Calculated properties

crystal  symmetry  functional  result
CoVTe4  Pmn2_1  r2SCAN+rVV10  cobalt 3d occupation number per atom 8.0; E_F-referenced center of mass of the occupied Co 3d partial DOS -1.87 eV; vanadium 3d occupation number per atom 3.9; E_F-referenced center of mass of the occupied V 3d partial DOS -1.70 eV; tellurium 5s occupation number per atom 1.9; E_F-referenced center of mass of the occupied Te 5s partial DOS -11.36 eV
KMoO2(AsO4)  Pnma  r²SCAN  arsenic 4p occupation number per atom 1.2; mean energy of the filled arsenic 4p states measured from the valence band edge -4.60 eV; oxygen 2p occupation number per atom 4.8; mean energy of the filled oxygen 2p states measured from the valence band edge -2.20 eV
C6H5Cl3KNO5Ru  P-1  r2SCAN+rVV10  oxygen 2p occupation number per atom 4.3; mean energy of the filled oxygen 2p states measured from the valence band edge -5.24 eV; nitrogen 2p occupation number per atom 2.6; mean energy of the filled nitrogen 2p states measured from the valence band edge -7.94 eV; hydrogen 1s occupation number per atom 0.6; mean energy of the filled hydrogen 1s states measured from the valence band edge -6.21 eV
C15 SrAl2  -  r²SCAN  aluminum 3p occupation number per atom 2.5; E_F-referenced center of mass of the occupied Al 3p partial DOS -2.44 eV
C15H12N4O2  P-1  r2SCAN+rVV10  carbon 2p occupation number per atom 2.7; mean energy of the filled carbon 2p states measured from the valence band edge -5.26 eV; hydrogen 1s occupation number per atom 0.6; mean energy of the filled hydrogen 1s states measured from the valence band edge -6.61 eV; oxygen 2p occupation number per atom 4.9; mean energy of the filled oxygen 2p states measured from the valence band edge -4.11 eV
ZnPdF6  R-3  r²SCAN  zinc 3d occupation number per atom 9.9; mean energy of the filled zinc 3d states measured from the valence band edge -3.31 eV; palladium 4d occupation number per atom 7.5; mean energy of the filled palladium 4d states measured from the valence band edge -3.31 eV; fluorine 2p occupation number per atom 5.6; mean energy of the filled fluorine 2p states measured from the valence band edge -2.86 eV
Ag12Au3In  P4/mmm  r²SCAN  indium 5p occupation number per atom 2.6; E_F-referenced center of mass of the occupied In 5p partial DOS -3.43 eV
SrHfO3  R-3c  r²SCAN  hafnium 5d occupation number per atom 1.8; mean energy of the filled hafnium 5d states measured from the valence band edge -2.72 eV; oxygen 2p occupation number per atom 5.1; mean energy of the filled oxygen 2p states measured from the valence band edge -1.67 eV